formula  symmetry  system  functional  electronic DOS in a window of about ±0.4 eV centered on the Fermi energy [states/eV per atom]
ScTaGa  P4/nmm, No. 129  silicon atom occupying a gallium lattice site, on 1 of 8 sublattice sites  DFT-HSE06  0.392